1. orthorhombic Hf2B3 (Cmcm, no. 63), Ga-on-B substitution (site 3 of 3), substituted fraction x = 1/30: PET-OMat-S (machine-learned potential) substitutional energy 1.99 eV